First-principles data

[TPSSh] CaAlSiO4F in C2/c, #15, bismuth on the silicon site (BiSi), 1 in 4: theoretical widest DOS gap near the Fermi level E_F = 2.699 eV, theoretical occupied-unoccupied gap = 1.207 eV, total magnetic moment per cell = 1 μ_B, maximum local spin moment = 0.229 μ_B
[evGW0@r²SCAN] wurtzstannite Cu2ZnSnS4, niobium on the tin site (NbSn), 1 in 4: theoretical widest DOS gap near the Fermi level E_F = 0.603 eV
[PBEsol0] TiSnPt2S8 in P3m1, #156, neutral platinum vacancy (VPt) (site 2 of 2), 36-atom cell (remark: doubtful): theoretical widest DOS gap near the Fermi level E_F = 1.042 eV, theoretical occupied-unoccupied gap = 1.042 eV
[PBEsol] ZrRhSb in F-43m, Nb substituting for Zr, 1 in 8: theoretical widest DOS gap near the Fermi level E_F = 1.150 eV, theoretical occupied-unoccupied gap = 0.000 eV
[rev-vdW-DF2] Sc4InGa2N7 in I4mm, #107: theoretical widest DOS gap near the Fermi level E_F = 0.305 eV, theoretical occupied-unoccupied gap = 0.305 eV
[PBEsol] Rb2TeN2 in C2/c, #15: theoretical widest DOS gap near the Fermi level E_F = 1.576 eV, theoretical occupied-unoccupied gap = 1.576 eV
[r²SCAN] ordered Sr0.5Ca0.5Te2 in P4/nbm, #125: theoretical widest DOS gap near the Fermi level E_F = 0.422 eV, theoretical occupied-unoccupied gap = 0.422 eV
[HSE06] Ba2MgF6 in P-3m1, #164, hydrogen on the fluorine site (HF), 1 in 18: theoretical widest DOS gap near the Fermi level E_F = 6.924 eV, theoretical occupied-unoccupied gap = 6.924 eV
[HSE06+D3(BJ)] Bi2InSb3Te9 in P3m1, #156: theoretical widest DOS gap near the Fermi level E_F = 0.421 eV, theoretical occupied-unoccupied gap = 0.421 eV
[r²SCAN+D3(BJ)-ATM] Hg2Zn4STe5 in P1, Al substituting for Zn (site 4 of 4), 1 in 12: theoretical widest DOS gap near the Fermi level E_F = 0.587 eV, theoretical occupied-unoccupied gap = 0.000 eV
[HISS] CsMnF4 in P4/n, #85, zinc on the manganese site (ZnMn), 1 in 4: theoretical widest DOS gap near the Fermi level E_F = 4.456 eV, theoretical occupied-unoccupied gap = 4.456 eV, total magnetic moment per cell = 11 μ_B, maximum local spin moment = 3.440 μ_B
[PBEsol] ZnSiO3 in Ibam, #72: theoretical widest DOS gap near the Fermi level E_F = 3.453 eV, theoretical occupied-unoccupied gap = 3.453 eV
[HSE06] trigonal GeSb4Te7, platinum on the germanium site (PtGe), 1 in 4: theoretical widest DOS gap near the Fermi level E_F = 0.207 eV, theoretical occupied-unoccupied gap = 0.000 eV [measured: GeSb4Te7 (amorphous): optical gap 0.5 eV (film, optical transmission)]
[HSE06] Ga5Al3N8 in R3m, O substituting for N (site 3 of 8), 12.5% O: theoretical widest DOS gap near the Fermi level E_F = 1.157 eV, theoretical occupied-unoccupied gap = 0.000 eV
[HSE06] ordered BaW0.5Mo0.5O4 in I-4, #82: theoretical widest DOS gap near the Fermi level E_F = 5.849 eV, theoretical occupied-unoccupied gap = 5.849 eV
[HSE06] ordered AlP0.25As0.75 in Pm, #6, neutral arsenic vacancy (VAs) (site 3 of 3), 32-atom cell: theoretical widest DOS gap near the Fermi level E_F = 0.915 eV, theoretical occupied-unoccupied gap = 0.644 eV, total magnetic moment per cell = 1 μ_B, maximum local spin moment = 0.071 μ_B